[r2SCAN+rVV10] orthorhombic CeTeI (#59): b-axis electron effective mass = 10 m_e, electron effective mass along [100] = 22 m_e